Simulation summary

rhombohedral Ta-W compound Ta₄W₃ in R3̄m, Zr_{Ta} (next to 4 Ta and 4 W), 1 of 16 replaced by LDA → electronic density of states near the Fermi level (within about 0.4 eV) 0.895 states/eV per atom
hexagonal TaWSSe₃ in P6̄m2, Nb_{Ta}, 1 of 6 replaced by LDA → electronic density of states near the Fermi level (within about 0.4 eV) 0.398 states/eV per atom
trigonal vanadium lead aluminum carbide V₁₅PbAl₈C₈ in P3m1 by PBEsol → electronic density of states near the Fermi level (within about 0.4 eV) 0.556 states/eV per atom
hexagonal scandium zinc nitride Sc₄ZnN₃ in P6₃/mmc, Fe_{Zn}, x_Fe = 25% by r2SCAN → electronic density of states near the Fermi level (within about 0.4 eV) 0.349 states/eV per atom, largest on-site spin moment 2.991 μ_B
Hf2FeCu in Fm-3m, neutral Cu vacancy, 32-atom cell by PBEsol → electronic density of states near the Fermi level (within about 0.4 eV) 0.759 states/eV per atom, spin polarisation in the vicinity of the Fermi level 4.81 %, total spin magnetic moment of the cell 1.195 μ_B, largest on-site spin moment 0.686 μ_B
orthorhombic In₈P₇As in Pmmm, Sn_{In} (site 1 of 4), 1 of 16 replaced by HLE17 → electronic density of states near the Fermi level (within about 0.4 eV) 0.463 states/eV per atom
tetragonal Sc-Hf-Ga compound ScHfGa₆ in P4/mmm by PBEsol → electronic density of states near the Fermi level (within about 0.4 eV) 0.320 states/eV per atom
triclinic platinum aluminum indium silicide Pt₆Al₇InSi in P1 by PBEsol → electronic density of states near the Fermi level (within about 0.4 eV) 0.192 states/eV per atom, modulus of rigidity (Hill average) 73.76 GPa, Young's modulus (Voigt–Reuss–Hill average) 192.4 GPa, highest phonon frequency at q = 0 for the cell used in the calculation 382.2 cm^-1, alloy formation enthalpy from the R3̄ parent compounds Pt₆In₈Si and Pt₆Al₈Si 16.36 meV atom⁻¹, ν (Hill average) 0.304
tetragonal Ti-V-Cr-Mn compound TiVCrMn in P4mm, W_{Mn}, 1 of 8 replaced by PBEsol → electronic density of states near the Fermi level (within about 0.4 eV) 1.135 states/eV per atom
hexagonal Sc-Ni-Al compound ScNi₂Al₃ in P6₃/mmc, Vac_{Al} (q = 0) (4-fold site), calculated in a cell of 48 atoms by r2SCAN → electronic density of states near the Fermi level (within about 0.4 eV) 0.378 states/eV per atom
V3SiC in Pnma, neutral C vacancy, 40-atom cell by r2SCAN → electronic density of states near the Fermi level (within about 0.4 eV) 0.608 states/eV per atom
rhombohedral Mg-Zr compound Mg₃Zr₂ in R3̄m by optB86b-vdW → electronic density of states near the Fermi level (within about 0.4 eV) 0.806 states/eV per atom
cubic Au-In compound Au₃In in Pm3̄m, Nᵢ (q = 0), calculated in a cell of 32 atoms by r2SCAN → electronic density of states near the Fermi level (within about 0.4 eV) 0.322 states/eV per atom
IrBiO4 in P21/c by N12 → electronic density of states near the Fermi level (within about 0.4 eV) 0.584 states/eV per atom
hexagonal Ca-Ag-Ga compound CaAg₆Ga₄ in P6̄m2 by HSE06 → electronic density of states near the Fermi level (within about 0.4 eV) 0.299 states/eV per atom
monoclinic tin germanide SnGe₃ in C2/m, Sn_{Ge} (q = 0) (site 6 of 6), calculated in a cell of 32 atoms by PBEsol (remark: doubtful: it relaxed to a cell whose proportions differ from the given one's by over 8%) → electronic density of states near the Fermi level (within about 0.4 eV) 0.091 states/eV per atom
tetragonal palladium copper selenide Pd₅CuSe₈ in I4̄m2, Vac_{Se} (q = 0) (next to 1 Cu and 3 Pd), calculated in a cell of 28 atoms by r²SCAN+SOC → electronic density of states near the Fermi level (within about 0.4 eV) 0.476 states/eV per atom
BaSrCo4P8 in P4/mmm by r2SCAN → electronic density of states near the Fermi level (within about 0.4 eV) 0.555 states/eV per atom, alloy formation enthalpy from the I4/mmm parent compounds BaCo₂P₄ and SrCo₂P₄ 4.950 meV atom⁻¹
SrCa2Zn2 in P4/mbm, Cd substituting for Ca, 25% Cd by v2-sregTM → electronic density of states near the Fermi level (within about 0.4 eV) 0.728 states/eV per atom
tetragonal strontium magnesium germanide SrMg₄Ge₃ in P4/mmm, Vac_{Mg} (q = 0), calculated in a cell of 32 atoms by HSE06 → electronic density of states near the Fermi level (within about 0.4 eV) 0.181 states/eV per atom
tetragonal barium nickel palladium phosphide Ba₂Ni₃PdP₈ in P4̄m2 by OFR2 (remark: doubtful) → electronic density of states near the Fermi level (within about 0.4 eV) 0.355 states/eV per atom
orthorhombic Rh-In compound RhIn₅ in Pmma, Vac_{In} (q = 0) (site 1 of 4), calculated in a cell of 24 atoms by PBEsol → electronic density of states near the Fermi level (within about 0.4 eV) 0.435 states/eV per atom
tetragonal Sc-Ag-Zn compound ScAg₂Zn in P4mm, Ag_{Sc} (q = 0), calculated in a cell of 32 atoms by r2SCAN → electronic density of states near the Fermi level (within about 0.4 eV) 0.515 states/eV per atom
cubic ruthenium(IV) oxide in Pa3̄, Cr_{Ru}, 1 of 8 replaced by HISS (remark: doubtful: the cell isn't fully relaxed) → electronic density of states near the Fermi level (within about 0.4 eV) 0.053 states/eV per atom, total spin magnetic moment of the cell 0.000 μ_B, largest on-site spin moment 2.613 μ_B